First-principles data

PBEsol run on AuVO2 [R-3m], at 15 GPa finished: volume per atom = 10.6 Å3/atom
r2SCAN run on GST-124 (GeSb2Te4) [I-4m2] finished: volume per atom = 31.8 Å3/atom
HSE06 run on Ga1 Nb2 O8 Sc1 [P-1] finished: computed band-gap energy = 4.88 eV
MACE-MPA-0 (machine-learned potential) run on B1 C2 Ca3 La6 Pb3 [C2/m] finished: Hill shear modulus = 32.25 GPa, polycrystalline Young's modulus (Hill) = 81.27 GPa, VRH Poisson's ratio = 0.260, longitudinal sound velocity vl (polycrystalline) = 3.955 km/s, speed of sound (shear waves, polycrystal) = 2.253 km/s, θD from the mean sound velocity = 245.3 K
rVV10 run on C8H18N2O4 [C2/m], external pressure of 2 GPa finished: softest optical mode frequency at q = 0 (negative if unstable) = -104.4 cm^-1
PBEsol run on IrMn3Ag2 [Pm], -3% biaxial strain in the (001) plane finished: volume per atom = 14.3 Å3/atom
r2SCAN run on Hg3 S6 Se2 Zn5 [P3m1], (0001) biaxial strain, ε = +0.8% finished: strain energy Es = 0.910 meV per atom, average in-plane stress (tensile positive) = 0.856 GPa
HSE06 run on O8 Sr2 Zr3 [C2/m], external pressure of 8 GPa finished: volume per atom = 14.4 Å3/atom
MACE-MPA-0 (machine-learned potential) run on Hf3Cr2In3 [Immm] (remark: not the ground state; doubtful: it relaxed to a cell whose proportions differ from the given one's by over 8%) finished: bulk elastic modulus = 100 GPa
EV93 run on SrSn2Te3 [Immm] finished: electron effective mass = 0.13 m_e
HSE06+D3(BJ) run on C5H6N2O5 [P-1], external pressure of 2 GPa finished: computed smallest direct gap = 3.722 eV, reciprocal of the direction-averaged inverse hole effective mass = 1.905 m_e
LDA run on Mo3 Se5 Te3 Ti1 [Cm] finished: density of states within about 0.4 eV of the Fermi energy = 0.399 states/eV per atom